[PET-OMat-S (machine-learned potential)] BaGa₃Al₄ [P4/mmm, No. 123]: second-order elastic constant C44 = 46.92 GPa, ν (Hill average) = 0.238, vL (polycrystal) = 4.767 km s⁻¹, vt (polycrystal) = 2.794 km s⁻¹, Debye characteristic temperature from elastic data = 331.2 K
[PET-OMat-S (machine-learned potential)] Hf₂WIn [P4/mmm, No. 123]: second-order elastic constant C44 = 78.10 GPa, ν (Hill average) = 0.300, vL (polycrystal) = 3.814 km s⁻¹, vt (polycrystal) = 2.039 km s⁻¹, Debye characteristic temperature from elastic data = 248.6 K
[PET-OMat-S (machine-learned potential)] PdIr₇Si₄ [I4̄2m, No. 121]: second-order elastic constant C44 = 29.33 GPa, ν (Hill average) = 0.392, vL (polycrystal) = 4.663 km s⁻¹, vt (polycrystal) = 1.964 km s⁻¹, Debye characteristic temperature from elastic data = 267.5 K
[r2SCAN meta-GGA] W3Ge4 [I4/mmm]: second-order elastic constant C44 = 184.4 GPa, ν (Hill average) = 0.203, vL (polycrystal) = 5.577 km s⁻¹, vt (polycrystal) = 3.405 km s⁻¹, Debye characteristic temperature from elastic data = 452.7 K
[MACE-MPA-0 (machine-learned potential)] ordered Sn₀.₂₅Ge₀.₅Si₀.₂₅O₂ [P4̄, No. 81]: second-order elastic constant C44 = 9.30 GPa, ν (Hill average) = 0.276, vL (polycrystal) = 3.817 km s⁻¹, vt (polycrystal) = 2.125 km s⁻¹, Debye characteristic temperature from elastic data = 269.1 K
[PET-OMAD-S+D3(BJ) (machine-learned potential)] B₂GaAl₂N₅ [I4̄m2, No. 119]: second-order elastic constant C44 = 184.9 GPa, ν (Hill average) = 0.245, calculated Vickers hardness (empirical relation) = 23.41 GPa, vL (polycrystal) = 10.46 km s⁻¹, vt (polycrystal) = 6.077 km s⁻¹, Debye characteristic temperature from elastic data = 983.0 K
[EAM (force field)] TiCuAl [P63/mmc] (remark: doubtful: it relaxed to a cell whose proportions differ from the given one's by over 8%): second-order elastic constant C44 = 11.43 GPa, ν (Hill average) = 0.353, vL (polycrystal) = 4.092 km s⁻¹, vt (polycrystal) = 1.950 km s⁻¹, Debye characteristic temperature from elastic data = 260.4 K
[HSE06 hybrid DFT] ScNiCuAl [F4̄3m, No. 216]: second-order elastic constant C44 = 48.94 GPa, ν (Hill average) = 0.336, vL (polycrystal) = 5.682 km s⁻¹, vt (polycrystal) = 2.822 km s⁻¹, Debye characteristic temperature from elastic data = 388.5 K
[SevenNet-0 (machine-learned potential)] Ba4SrTe5 [R-3m]: second-order elastic constant C44 = 15.52 GPa, ν (Hill average) = 0.355, vL (polycrystal) = 2.692 km s⁻¹, vt (polycrystal) = 1.275 km s⁻¹, Debye characteristic temperature from elastic data = 122.2 K
[PET-MAD-S 1.6 (machine-learned potential)] ScHf₄Cu [P4/mmm, No. 123]: second-order elastic constant C44 = 59.93 GPa, ν (Hill average) = 0.300, vL (polycrystal) = 3.452 km s⁻¹, vt (polycrystal) = 1.844 km s⁻¹, Debye characteristic temperature from elastic data = 222.7 K
[SevenNet-0 (machine-learned potential)] Cr₅Al₄Si [P4/mmm, No. 123]: second-order elastic constant C44 = 76.76 GPa, ν (Hill average) = 0.341, vL (polycrystal) = 7.361 km s⁻¹, vt (polycrystal) = 3.620 km s⁻¹, Debye characteristic temperature from elastic data = 516.2 K
[MACE-MPA-0 (machine-learned potential)] Zr4In2BN [P-3m1]: second-order elastic constant C44 = 59.49 GPa, ν (Hill average) = 0.295, vL (polycrystal) = 5.161 km s⁻¹, vt (polycrystal) = 2.784 km s⁻¹, Debye characteristic temperature from elastic data = 350.8 K